First-principles data

CdZnO2 (cadmium zinc oxide) (Cmc2_1) was studied in r²SCAN, where its electron occupation of the 4d subshell per cadmium atom equals 9.9, its barycentre of the filled part of the Cd 4d band referenced to the valence band edge Ev equals -7.08 eV, its electron occupation of the 3d subshell per zinc atom equals 9.9, its barycentre of the filled part of the Zn 3d band referenced to the valence band edge Ev equals -4.61 eV, its electron occupation of the 2p subshell per oxygen atom equals 5.3 and its barycentre of the filled part of the O 2p band referenced to the valence band edge Ev equals -2.60 eV.

Within r2SCAN+rVV10, C3H10CdNO7P (Cc) is found to have an electron occupation of the 2p subshell per carbon atom of 2.6, a barycentre of the filled part of the C 2p band referenced to the valence band edge Ev of -5.06 eV, an electron occupation of the 3p subshell per phosphorus atom of 1.3, a barycentre of the filled part of the P 3p band referenced to the valence band edge Ev of -4.75 eV, an electron occupation of the 2p subshell per oxygen atom of 5.0 and a barycentre of the filled part of the O 2p band referenced to the valence band edge Ev of -2.65 eV.

Within r²SCAN, KNa2AgO2 (potassium sodium silver oxide) (Pnnm) is found to have an electron occupation of the 3p subshell per potassium atom of 6.0, a barycentre of the filled part of the K 3p band referenced to the valence band edge Ev of -12.97 eV, an electron occupation of the 4d subshell per silver atom of 9.6, a barycentre of the filled part of the Ag 4d band referenced to the valence band edge Ev of -3.39 eV, an electron occupation of the 2p subshell per oxygen atom of 5.3 and a barycentre of the filled part of the O 2p band referenced to the valence band edge Ev of -1.20 eV.

Within r²SCAN, Na3AcO3 (sodium actinium oxide) (Pm-3m) is found to have an electron occupation of the 6d subshell per actinium atom of 1.4, a barycentre of the filled part of the Ac 6d band referenced to the valence band edge Ev of -2.15 eV, an electron occupation of the 5f subshell per actinium atom of 0.6, a barycentre of the filled part of the Ac 5f band referenced to the valence band edge Ev of -1.50 eV, an electron occupation of the 2p subshell per oxygen atom of 5.0 and a barycentre of the filled part of the O 2p band referenced to the valence band edge Ev of -1.53 eV.